DFT (r2SCAN) run on L12 AgCu₃ [Pm3̄m] finished: VRH shear modulus G = 47.64 GPa, Hill-averaged Young's modulus = 128.6 GPa, single-crystal elastic constant C11 = 176.2 GPa, single-crystal elastic constant C12 = 126.0 GPa, single-crystal elastic constant C44 = 73.12 GPa, ν_VRH = 0.350
MACE-MPA-0 (machine-learned potential) run on Mg6Te5Se [C2/m] finished: lowest q = 0 optical phonon frequency ν_opt (minus sign if imaginary) = 52.79 cm-1
r²SCAN+D3(BJ) run on Hf1 Pt2 S2 Se4 [P3m1] finished: E_f = -0.87 eV atom⁻¹
DFT-PBEsol run on As3 Ca2 Pd4 Sb1 [P4̄m2], on the lattice of Ba2Pd4As3Sb finished: computed band gap = 0.00 eV